Computed values

Ni$_2$Co$_2$RuSi$_{10}$ [R3m], (0001)-plane biaxial strain: -1.2% / PBEsol / density of electronic states g(E) within roughly 0.4 eV on either side of the Fermi level: 0.267 states/eV per atom / total energy per atom referenced to zero strain: 3.948 meV per atom / ⟨σ$_∥$⟩ (tension positive): -4.219 GPa
Al$_6$Ni$_5$ [Immm], +2% biaxial (001) strain at constant perpendicular cell length / MVS / density of electronic states g(E) within roughly 0.4 eV on either side of the Fermi level: 0.403 states/eV per atom
CrPt5P [P4/mmm], no spin / r2SCAN / density of electronic states g(E) within roughly 0.4 eV on either side of the Fermi level: 1.048 states/eV per atom / ΔE vs. ferromagnetic start: 1715 meV per Cr atom
Y12TlSn3 [P4/mmm] / r2SCAN / density of electronic states g(E) within roughly 0.4 eV on either side of the Fermi level: 1.312 states/eV per atom
Zn7S2Se2Te3 [C2/m] / r2SCAN / density of electronic states g(E) within roughly 0.4 eV on either side of the Fermi level: 0.180 states/eV per atom
AuSn$_3$Ag$_{12}$ [Fmm2] / N12 (remark: doubtful: the average over energy may be far from the value at the Fermi level itself, and can even change the other way) / density of electronic states g(E) within roughly 0.4 eV on either side of the Fermi level: 0.293 states/eV per atom
mu-Co$_6$Nb$_7$, uniaxially strained by +2% along [1$\bar{1}$00] / LDA / density of electronic states g(E) within roughly 0.4 eV on either side of the Fermi level: 1.106 states/eV per atom
FeGa4Al [I4/mcm], +3% uniaxial strain along [110] / TASK / density of electronic states g(E) within roughly 0.4 eV on either side of the Fermi level: 0.359 states/eV per atom / spin polarization near E$_F$: -39.14 % / largest on-site spin moment: 1.865 μ_B
Ag$_2$ScO$_4$ [I4$_1$/a], +1.5% axial strain along [001] at fixed cross-section / r2SCAN (remark: doubtful: the average over energy may be far from the value at the Fermi level itself, and can even change the other way) / density of electronic states g(E) within roughly 0.4 eV on either side of the Fermi level: 0.513 states/eV per atom
NiK$_3$O$_2$ [P4$_2$/mnm], -3% biaxial (110) strain at constant perpendicular cell length / PBEsol (remark: doubtful: the average over energy may be far from the value at the Fermi level itself, and can even change the other way) / density of electronic states g(E) within roughly 0.4 eV on either side of the Fermi level: 0.470 states/eV per atom
Ru2TaVO8 [Imm2], +1.2% biaxial strain in the (010) plane / PBEsol / density of electronic states g(E) within roughly 0.4 eV on either side of the Fermi level: 0.423 states/eV per atom / total energy per atom referenced to zero strain: 5.214 meV per atom / ⟨σ$_∥$⟩ (tension positive): 6.456 GPa
Sc8Cd3Ag [C2/m], +1.12% shear strain between [010] and [100] / mBEEF / density of electronic states g(E) within roughly 0.4 eV on either side of the Fermi level: 1.299 states/eV per atom